First-principles data

1. ZrSn3Se7S [Cm]: PBE+D3(BJ) volume per atom 25.0 A^3/atom
2. rock-salt ScN [Fm-3m], (001) surface, 13.6 Å film: PBE work function Φ 3.56 eV
3. Ag2AlInO4 (silver aluminum indium oxide) [P-31m]: r2SCAN (remark: doubtful: it includes the strain energy of another functional's geometry) enthalpy of mixing ΔH_mix from the P63/mmc end members AgInO2 and AgAlO2 42.73 meV/atom
4. GaAs (gallium arsenide), (110) surface, 10.2 Å thick film: rSCAN calculated E_gap 1.12 eV [measured: bulk GaAs (zincblende, F-43m): band gap = 1.4 eV]
5. AlCu [P-6m2], (11-20) surface, 5.5 Å film: LDA (remark: doubtful: it includes the strain energy of another functional's geometry) E_surf 1.34 J/m²
6. GeBi2Te4 [R-3m], neutral Bi-on-Ge antisite, 28-atom cell, from the pure elements: rev-vdW-DF2 ΔEf 0.29 eV
7. AuCuSn2 [P-6m2], (11-20) surface, 10.6 Å film: r2SCAN (remark: doubtful: it includes the strain energy of another functional's geometry) E_surf 0.76 J/m²
8. Sb2S3 [R-3m], two-dimensional (2D) nanosheet, layer number N = 1: r2SCAN+D4 cleavage energy Ecl 0.24 J/m²
9. GeCr2SiTe6 [R3], two-dimensional (2D) nanosheet, thickness of 2 layers: vdW-DF net magnetic moment μ 0.60 μB per atom
10. NaLiY2O4 (sodium lithium yttrium oxide) [P21], neutral antisite Li on the Na sublattice (LiNa), 32-atom cell, μi = μi(pure element): PBE (remark: doubtful: it includes the strain energy of another functional's geometry) ΔEf -0.72 eV
11. Pb5S4Se [C2/m], neutral missing Pb atom (VPb) (site 1 of 3), 30-atom cell, μi = μi(pure element): PET-OMAD-S (machine-learned potential) ΔEf 1.76 eV
12. rock-salt VC [Fm-3m], (001) surface, 10.3 Å film: PET-OMat-S (machine-learned potential) E_surf 1.01 J/m² [measured: VC (Fm-3m): mean surface energy = 1.35 J/m²]